r2SCAN ΔSCF on r2SCAN+rVV10 geometries gives a surface Ti atom (bonded to 5 O, and to C of the adsorbate; 0.7 Å below the adsorbate-free surface's top heavy atom) beside intact adsorbed AlMe3 on bare anatase TiO2(101) (coverage 0.86 per nm²) (remark: its lab check passed, but had no case like this; less sure, as electrons probably drifted into a level that the hole pulls down; less sure for a transition metal in a compound) a core-level Ti 2p3/2 binding-energy shift (relative to the substrate's own line) of -0.17 eV and a final-state (screening) part of the Ti 2p3/2 shift (relative to the substrate's own line) of -0.17 eV.